Computed values

| compound | case | functional | remark | result |
|---|---|---|---|---|
| pristine W(110) | reaction Mo(CO)6 → Mo(CO)5* + CO* at a full inhibitor layer of (dimethylamino)dimethyl(octyl)silane (bound by SiMe2(nOct)(NMe2) → SiC11H26N* + CH3*; 1.3 per nm²), less one molecule per cell,, 1.48 nm² supercell, gas pressure 10 Pa | transition-state theory on rev-vdW-DF2//r2SCAN+rVV10 | not checked against measurements; an upper limit; with estimated vibrations | log10 of the net turnover frequency in s⁻¹ at 150 °C, neglecting competing reactions 4.2; log10 of the net turnover frequency in s⁻¹ at 250 °C, neglecting competing reactions 4.2; log10 of the net turnover frequency in s⁻¹ at 350 °C, neglecting competing reactions 4.1 |
| bare Ru(0001) | tricarbonyl(trimethylenemethane)ruthenium adsorbed on a full inhibitor layer of butanoic acid (bound by nPrCOOH → C4H7O2* + ½ H2; 6.3 per nm²), 1.57 nm² cell, gas at 10 Pa | transition-state theory on rev-vdW-DF2//r2SCAN+rVV10 | not checked against measurements; with estimated vibrations | log10 θeq of the intact molecule at 250 °C, neglecting reactions -11.6 |
| β-Si3N4(0001) with 6.0 OH and 6.0 NH per nm², carrying the product of O-H* + Mo(C6H6)2 → O-Mo(C6H6)(C6H6·H)* | H2 adsorbed, A = 1.50 nm² per cell | r2SCAN+rVV10 | the slab has a lower form | supercell dipole moment change due to adsorption, positive when the positive end points to the vacuum 0.00 e Å; ΔZPE for adsorption 0.06 eV; harmonic adsorption entropy at 250 °C and 1 bar -73 J/(mol K) |
| methylated amorphous SiO2 with 2.8 × 10¹⁴ Si-CH3/cm² and 1.4 × 10¹⁴ OH/cm² (SiOCH model) | reaction OH* + Si(OH)(OtBu)3 → C12H27O4Si* + H2O (Si(OH)(OtBu)3 = tris(tert-butoxy)(hydroxy)silane) at a full inhibitor layer of (dimethylamino)trimethylsilane (bound by SiMe3(NMe2) + H* → SiC3H9* + C2H7N; 0.7 per nm²), 1.45 nm² supercell, gas pressure 10 Pa | transition-state theory on rev-vdW-DF2//r2SCAN+rVV10 | not checked against measurements; one patch of a glass that a learned potential made; the slab may have a lower form; with estimated vibrations | Arrhenius activation energy at 250 °C, relative to the adsorbed state 1.71 eV; log10 of the rate constant from the adsorbed state in s⁻¹ at 250 °C -4.3; log10(k_−1/s⁻¹) for the reverse step at 250 °C 10.9; log10 of the reaction probability at 250 °C -16.7 |
| amorphous MoO3 with 4.1 OH per nm² (a model of molybdenum's native oxide) | reaction O-H* + Ru(EtCp)2 → O-Ru(EtCp)* + EtCpH (Ru(EtCp)2 = bis(ethylcyclopentadienyl)ruthenium) at a full inhibitor layer of aniline (bound by aniline + OH* → C6H6N* + H2O; 2.7 per nm²), 1.46 nm² cell | rev-vdW-DF2//r2SCAN+rVV10 | not checked against measurements; a surface atom is drawn up, over an unknown barrier; one patch of a glass that a learned potential made | energy of the adsorbed products relative to the separated reactants 0.74 eV; overall reaction energy, separated reactants to separated products 1.66 eV |
| pristine Mo(110) | reaction AlCl3 → AlCl* + Cl* + Cl*, 1.12 nm² supercell, gas pressure 10 Pa | transition-state theory on r2SCAN+rVV10 | this method missed its lab check on sticking probabilities; an upper limit; no saddle was found | log10 of the net turnover frequency in s⁻¹ at 150 °C, neglecting competing reactions 4.3; log10 of the net turnover frequency in s⁻¹ at 250 °C, neglecting competing reactions 4.3; log10 of the net turnover frequency in s⁻¹ at 350 °C, neglecting competing reactions 4.3; log10 of the net turnover frequency in s⁻¹ at 450 °C, neglecting competing reactions 4.2 |
| pristine Cu(111) | bis(1-dimethylamino-2-propoxo)copper adsorbed, A = 1.48 nm² per cell | transition-state theory on rev-vdW-DF2//r2SCAN+rVV10 | this method missed its lab check on desorption; a lower, reacted state exists | Arrhenius parameter Ea of molecular desorption at 250 °C 2.17 eV; log10 of the first-order rate constant for molecular desorption in s⁻¹ at 150 °C -7.4; log10 of the first-order rate constant for molecular desorption in s⁻¹ at 250 °C -2.4; log10 of the first-order rate constant for molecular desorption in s⁻¹ at 350 °C 0.9; log10 of the first-order rate constant for molecular desorption in s⁻¹ at 450 °C 3.3 |
| amorphous HfO2 with 6.7 OH per nm² | tris(cyclopentadienyl)lanthanum adsorbed on a full inhibitor layer of butanethiol (bound by BuSH + OH* → C4H9S* + H2O; 3.3 per nm²), less one molecule per cell,, 1.19 nm² cell | transition-state theory on r2SCAN+rVV10 | not checked against measurements; one patch of a glass that a learned potential made; with estimated vibrations | Arrhenius parameter Ea of molecular desorption at 250 °C 1.46 eV; log10(ν_des / s⁻¹) for desorption of the intact molecule at 250 °C 19.2; log10 of the first-order rate constant for molecular desorption in s⁻¹ at 150 °C 1.8; log10 of the first-order rate constant for molecular desorption in s⁻¹ at 250 °C 5.2; log10 of the first-order rate constant for molecular desorption in s⁻¹ at 350 °C 7.4 |
| Si(100)-(2×1), with one H on each dimer atom, carrying the product of Si-H* + Ru(dmpd)2 → Si-Ru(dmpd)* + Hdmpd (with further changes of bonds) | reaction RuH(dmpd)* + H2 → RuH2* + Hdmpd, A = 1.18 nm² per cell | HSE06-D3(BJ)//r2SCAN+rVV10 | not checked against measurements; a higher saddle may lie on the way; includes a rearrangement of the surface; other bonds change too; the precursor's own reaction is doubtful | barrier height measured from the adsorbed state 1.16 eV |
| bare TiN(100) | reaction [C4H9S]* + TiI4 → I* + [C4H9S]TiI3 at a full inhibitor layer of butanethiol (bound by BuSH → C4H9S* + ½ H2; 5.6 per nm²), 1.78 nm² cell, gas at 10 Pa | transition-state theory on rev-vdW-DF2//r2SCAN+rVV10 | not checked against measurements; from a constrained structure, not a true saddle; its electronic state is in doubt; the reference layer relaxed to a lower form; the top may be a constrained point on the way into the layer; with estimated vibrations | log10 of the rate constant from the adsorbed state in s⁻¹ at 400 °C -18.8 |
| amorphous Al2O3 with 7.2 OH per nm², carrying the product of O-H* + RuCp2 → O-Ru(C5H5)* + CpH | reaction Ru(C5H5)* + H2 → RuH(C5H5)* + H* (with that H on an atom that held the fragment), 1.11 nm² cell | r2SCAN+rVV10 | one patch of a glass that a learned potential made; the slab has a lower form | dTS(H–O) of the bond formed in the reaction 1.23 Å; dTS(Ru–H) of the bond formed in the reaction 1.71 Å; interatomic H–H distance at the TS for a bond that breaks 1.11 Å; lower bound on the imaginary frequency along the reaction coordinate at the transition state 879 cm^-1; ZPE(TS) − ZPE(separated reactants) 0.08 eV |
| bare WC(0001), ending in W | tetrakis(ethylmethylamido)hafnium adsorbed, 0.88 nm² cell | RPBE//r2SCAN+rVV10 | not checked against measurements; a lower, reacted state exists; crowded by its periodic images | molecular adsorption energy (negative if bound) 0.35 eV |
| w-CoO(0001) with a bridging OH density of 5.7 × 10¹⁴ cm⁻² (Co native oxide model) | reaction Ru(EtCp)2 → C14H17Ru* + H* (by C-H scission, and then H2O leaves to the gas; Ru(EtCp)2 = bis(ethylcyclopentadienyl)ruthenium) at a full inhibitor layer of (dimethylamino)trimethylsilane (bound by SiMe3(NMe2) + H* → SiC3H9* + C2H7N; 2.8 per nm²), less one molecule per cell,, A = 1.40 nm² per cell | HSE06-D3(BJ)//r2SCAN+rVV10 | not checked against measurements | transition-state level, with the zero of energy at the separated reactants -0.15 eV; barrier height measured from the adsorbed state 0.91 eV; increase in TS energy caused by the inhibitor, relative to the uninhibited surface, each at its best site -0.29 eV; energy of the adsorbed products relative to the separated reactants -0.31 eV; overall reaction energy, separated reactants to separated products 0.33 eV |
| AlN(0001), with NH2 on three in four of the top Al atoms and NH3 on the rest, carrying the product of Ru(chd)(CO)3 → Ru(chd)(CO)2* + CO | reaction Ru(chd)(CO)2* + H2 → RuH(CO)2(chd·H)*, 1.00 nm² cell, gas at 10 Pa | transition-state theory on optB88-vdW//r2SCAN+rVV10 | not checked against measurements; the polar slab has an unscreened field; the product can fall back, so it assumes a further step that takes 1 s; the surface rearranged as it relaxed | log10 of the net turnover frequency in s⁻¹ at 150 °C, neglecting competing reactions -4.4; log10 of the net turnover frequency in s⁻¹ at 250 °C, neglecting competing reactions -5.6; log10 of the net turnover frequency in s⁻¹ at 350 °C, neglecting competing reactions -6.5; log10 of the net turnover frequency in s⁻¹ at 450 °C, neglecting competing reactions -7.1 |
| hydroxylated wurtzite ZnO(0001), with 5.6 bridging OH per nm² | reaction [C6H6N]* + Hf(NMe2)4 → NMe2* + [C6H6N]Hf(NMe2)3 (Hf(NMe2)4 = tetrakis(dimethylamido)hafnium) at a full inhibitor layer of aniline (bound by aniline + OH* → C6H6N* + H2O; 4.9 per nm²), less one molecule per cell,, 1.44 nm² cell, gas at 10 Pa | transition-state theory on r2SCAN+rVV10 | not checked against measurements; a higher saddle may lie on the way; a surface atom is drawn up, over an unknown barrier; in the adsorbed product the ligand only bridges to the surface; no saddle was found; other bonds change too; the polar slab has an unscreened field; the products lie above the transition state; with estimated vibrations | log10 of the net turnover frequency in s⁻¹ at 150 °C, neglecting competing reactions -34.9; log10 of the net turnover frequency in s⁻¹ at 250 °C, neglecting competing reactions -27.7; log10 of the net turnover frequency in s⁻¹ at 350 °C, neglecting competing reactions -22.9 |